DFT results

According to r2SCAN meta-GGA, Al₄BeMgCuLi₃Se₂S₈ in P1, triclinic has an elastic shear modulus of 27 GPa and a modulus of elasticity of 71 GPa.